Computed values

SrAuSbSe3 (space group P21/m), (010) surface, 4.0 Å film; PBEsol; surface formation energy: 0.37 J/m^2
Rb3AuBr2 (space group #139), cesium on the rubidium site (next to 4 Au and 2 Br), 1 in 15; HSE06 (remark: doubtful: it includes the strain energy of another functional's geometry); energy of substitution: -0.06 eV
FrRbCu2Te2(0 1 0) slab (space group #8), 6.5 Å film; r2SCAN; valence band maximum below the vacuum level: 3.86 eV
Ta5Fe(1 1 0) slab (space group #123), 4.5 Å film; PBEsol; surface formation energy: 2.65 J/m^2
VCu2, (101)-cut slab, about 10 Å thick ({331} on the underlying cubic axes), with Au for the outermost Cu; PBEsol; WF: 4.91 eV
Cu2SnBr6 (space group #148), ultrathin sheet, 3 layers; HSE06+D3; conduction band minimum below the vacuum level: 5.09 eV
TiVCrMn (space group #216), neutral titanium vacancy, 32-atom cell; r2SCAN; mean density of states in a window of roughly ±0.4 eV centred on EF: 1.095 states/eV per atom
Ba2Au4In3Sb (space group #115); PBEsol (remark: doubtful: it relaxed to a cell whose proportions differ from the given one's by over 8%); mean density of states in a window of roughly ±0.4 eV centred on EF: 0.530 states/eV per atom
Sn2Te5 (space group #12); optB86b-vdW (remark: doubtful); effective mass of electrons: 0.20 m₀
ZnGeSbP (space group I212121); r2SCAN; atomic volume: 23.9 Å³ per atom
Mn3GeSn2 (space group #191), antimony on the tin site, 1 in 12; LDA; mean density of states in a window of roughly ±0.4 eV centred on EF: 0.864 states/eV per atom; spin polarization P close to the Fermi level: 4.42 %; net magnetic moment of the simulation cell (spin only): 38.97 μB; maximum local spin moment: 2.257 μB
Cd3ZnS3Te (space group P3m1), (11-20) surface, 6.2 Å film; HSE06; calculated band gap Eg: 2.66 eV
Mg5Au4Ge(1 1 0) slab (space group #123), 9.2 Å film; PBEsol; mean density of states in a window of roughly ±0.2 eV centred on EF: 0.350 states/eV per atom
WCrB2(1 0 0) slab (space group #109), 7.5 Å film; PBEsol; mean distance to the closest neighbouring atom: 1.992 Å; vertical distance between the film's topmost and bottommost nuclei: 6.033 Å; minimum interatomic distance: 1.744 Å
Heusler ZrAu2In (space group #225), neutral gold vacancy, 32-atom cell; r2SCAN; average outward displacement of the defect's nearest neighbors: -0.034 Å; maximum change in position of a host atom: 0.118 Å
ZnCdHg4Se2Te4 (space group C2); AM05 (remark: doubtful: it includes the strain energy of another functional's geometry); mixing energy relative to CdHg2SeTe2 and ZnHg2SeTe2 in the C2 structure: 2.145 meV per atom